Simulation summary

r²SCAN+U predicts that CsNpI4 [C2/c] has a total magnetic moment per atom of 0.67 μ_B/atom.